Compound, Space group, Case, Functional, Atomic volume [A^3/atom]
orthorhombic Nb4Mo3Pt, Pmmm, +1.5% biaxial strain in the (001) plane, GAM, 17.1
orthorhombic Ba2MgCd3Ge4, C222, -1% biaxial strain in the (001) plane, DFT-PBEsol, 23.9